Computed values

Q: What does AM05 give for the neutral Sb vacancy (next to 4 In) in Ga1 In5 Sb6 (P2) (24-atom cell, from the pure elements) (remark: doubtful: it includes the strain energy of another functional's geometry)?
A: The defect formation enthalpy ΔH_f is 2.3 eV.

Task: estimate the PET-OMat-S (machine-learned potential) result for a neutral C interstitial in MgNi2Al (Fm-3m) (32-atom cell, from the pure elements).
Answer: defect formation enthalpy ΔH_f 2.2 eV

Task: estimate the PBEsol result for the neutral La vacancy in In3 La3 Pt2 (P-62m) (24-atom cell, from the pure elements).
Answer: defect formation enthalpy ΔH_f 3.5 eV

Task: estimate the WC result for a neutral Cu interstitial in MgZrSi2O7 (C2) (33-atom cell, from the pure elements) (remark: doubtful: it includes the strain energy of another functional's geometry).
Answer: defect formation enthalpy ΔH_f 4.4 eV

Q: What does r2SCAN+SOC give for the neutral Zn vacancy in Ag1 Zn2 Zr3 (P4/mmm) (24-atom cell, from the pure elements) (remark: doubtful: it includes the strain energy of another functional's geometry)?
A: The defect formation enthalpy ΔH_f is 1.9 eV.

Q: What does PET-OMat-S (machine-learned potential) give for a neutral In-on-Al antisite (next to 6 In and 3 La) in LaInAl (P31m) (27-atom cell, from the pure elements)?
A: The defect formation enthalpy ΔH_f is 0.1 eV.

Task: estimate the MS0 result for neutral antisite Se on the Te sublattice (site 1 of 2) in Mo1 S1 Se2 Te1 W1 (P3m1) (48-atom cell, from the pure elements) (remark: doubtful: it includes the strain energy of another functional's geometry).
Answer: defect formation enthalpy ΔH_f -0.8 eV

Q: What does MACE-MPA-0 (machine-learned potential) give for the neutral Co vacancy in Co3 Si2 Zr1 (P6/mmm) (36-atom cell, from the pure elements)?
A: The defect formation enthalpy ΔH_f is 1.7 eV.

Task: estimate the r2SCAN result for the neutral Pb vacancy (site 2 of 7) in Pb7 S5 Se1 Te1 (Imm2) (28-atom cell, from the pure elements).
Answer: defect formation enthalpy ΔH_f 2.3 eV

Task: estimate the r2SCAN result for the neutral F vacancy (site 1 of 2) in Cr1 F6 Li2 (P42/mnm) (36-atom cell, from the pure elements) (remark: doubtful: it includes the strain energy of another functional's geometry).
Answer: defect formation enthalpy ΔH_f 2.7 eV

Task: estimate the PET-OMat-S+D3(BJ) (machine-learned potential) result for neutral antisite I on the Te sublattice in Cl4 Cs2 I2 Te1 (I4/mmm) (36-atom cell, from the pure elements).
Answer: defect formation enthalpy ΔH_f 2.3 eV

Q: What does LDA give for a neutral Mg vacancy in MgZn2Te3 (Cmc21) (24-atom cell, from the pure elements) (remark: doubtful: it includes the strain energy of another functional's geometry)?
A: The defect formation enthalpy ΔH_f is 3.5 eV.